rVV10 predicts that orthorhombic Pb3CdSSe3 [#44] (remark: without LO-TO splitting) has a highest optical phonon frequency at Γ of 202 1/cm.
CAM-B3LYP gives a neutral vacant Cd site in monoclinic Rb2Cd2OSe2 [#12] (supercell size: 28 atoms) (remark: doubtful: the moment doesn't fit the electron count, so bands are partly filled on this k-mesh) a calculated widest DOS gap near the Fermi level E_F of 1.144 eV, a calculated occupied-unoccupied gap of 0.000 eV, a M_tot per cell of 1 μB and a highest spin magnetic moment among all atomic sites of 0.865 μB.